Computed values

[r²SCAN ΔSCF] low-density a-InGaZnO₄ (ρ = 4.75 g/cm³), metal with a share of the trapped electrons at an O vacancy holding one H (charge -1; with two electrons trapped on metals) (remark: not checked against measurements; a learned potential made the glass; without the cell's charged background, about 0.2 eV higher per unit of positive charge; some sites may ionize in a larger cell; some sites aren't minima in HSE06; some sites include a lasting rearrangement of the glass; most sites are probably less stable than at charge +1): In 3d core-level shift (CLS) averaged over 26 In sites and referenced to the mean In binding energy in the defect-free film = -0.59 eV, min. ΔBE(In 3d) (26 In sites, vs. mean In BE of the defect-free film) = -1.32 eV, Eb(In 3d, highest of 26 In sites) − Eb(In 3d, defect-free film mean) = 0.12 eV, In 3d XPS binding-energy shift from the element's average in the defect-free film (mean over the 5 sites 2-fold coordinated by O) = -0.27 eV, In 3d XPS binding-energy shift from the element's average in the defect-free film (mean over the 9 sites 3-fold coordinated by O) = -0.65 eV, In 3d XPS binding-energy shift from the element's average in the defect-free film (mean over the 11 sites 4-fold coordinated by O) = -0.72 eV
[r²SCAN ΔSCF] amorphous In-Ga-Zn oxide (In:Ga:Zn = 5:1:6), In atom (with a share of the trapped electrons; neighbours O at 2.15, 2.17, 2.18, 2.22 and 2.29 Å; nearest metal In at 2.94 Å; 1.89 Å from the defect) at an O vacancy holding one H (charge -1; as H on metal; the missing O was bonded to 2 In and 2 Zn; nearest metals In at 1.6 Å, In at 1.9 Å, In at 2.5 Å, Zn at 2.5 Å and Zn at 2.8 Å) (remark: not checked against measurements; a learned potential made the glass; it may ionize in a larger cell; metals trap two of the electrons, and in HSE06 such forms are almost never as stable as charge +1; includes a lasting rearrangement of the glass; without the cell's charged background, about 0.2 eV higher per unit of positive charge): EB(In 3d) − ⟨EB(In 3d, defect-free film)⟩ = -0.52 eV